DFT-r2SCAN gives tetragonal YSc₄N₅ in I4/m a calculated direct band gap of 1.023 eV.
DFT-PBEsol gives orthorhombic Ni₂GeSi in Pmm2 (+0.8% uniaxial strain along [001]) (remark: doubtful) an elastic strain energy of 0.545 meV/atom.
GW (G₀W₀@PBE) predicts that tetragonal AlBN₂ in P-4m2 (+2% biaxial strain in the (100) plane, other dimensions held) has a calculated bandgap energy of 4.34 eV.
DFT-HSE06 predicts that a sheet of Hf3SSe3Te2 has a calculated direct band gap of 0.838 eV.
DFT-PBEsol gives hexagonal Ag₄CuAl₅ in P-6m2 (+2.25% shear strain between [11-20] and [0001]) a calculated bandgap energy of 0.00 eV.
DFT-r2SCAN predicts that orthorhombic HfTi₂VSi₄ in Pmm2 has an a-axis length of 3.568 Å, a lattice constant b of 7.410 Å, a c-axis length of 4.590 Å, a D_calc of 5.986 g/cm³, a ⟨d_NN⟩ of 2.558 Å and a d_min(Ti–first shell) of 2.511 Å.
DFT-r2SCAN predicts that orthorhombic Ti₃W₃Ir₂ in Pmm2 (+2.4% biaxial strain in the (001) plane) has a volume per atom of 16.0 Å^3/atom.
PW91 gives Ga5AlAs6 in P3m1 (-1.2% biaxial strain in the (0001) plane) a m_e* of 0.05 mₑ.
PET-OMAD-S (machine-learned potential) predicts that trigonal PtCuSn₂ in P-3m1 (+1.6% biaxial strain in the (0001) plane) has a volume per atom of 19.6 Å^3/atom.
DFT-PBEsol predicts that trigonal K₂As₂SnS₆ in P-3 (remark: without LO-TO splitting) has an ω_max(Γ) of 387 cm⁻¹.
DFT-PBE gives tetragonal Li₂InAlSe₄ in I-4 a m_e* of 0.26 mₑ.
PBE+D3(BJ) gives trigonal HfSnS₂Te₂ in P3m1 (+1% biaxial strain in the (0001) plane) an out-of-plane strain normal to (0001) of -0.766 %.